Calculated properties

At the GGA-PBEsol level, an In atom occupying a Ge lattice site in a sheet of GeS (germanium monosulfide) (1-in-16 replacement) (remark: doubtful) shows an IP of 5.9 eV. According to HSE, neutral Sb on the Sc site (site 2 of 2) in Sc4C2SbTe (P-6m2) (calculated in a cell of 32 atoms) has a density of electronic states g(E) within roughly 0.4 eV on either side of the Fermi level of 0.268 states/eV per atom. At the r²SCAN+rVV10 level, a N atom occupying an O lattice site (next to 2 Mn and 1 Pd) in a sheet of MnPdO4 (1-in-24 replacement) (remark: not the ground state; doubtful) shows a net magnetic moment of the simulation cell (spin only) of 17 μ_B and a highest spin moment of any atom of 2.717 μ_B. At the r²SCAN level, Mo2S3 (molybdenum sesquisulfide) (P21/m) shows a mean nearest-neighbour (NN) distance of molybdenum for a coordination number of 8 of 2.561 Å.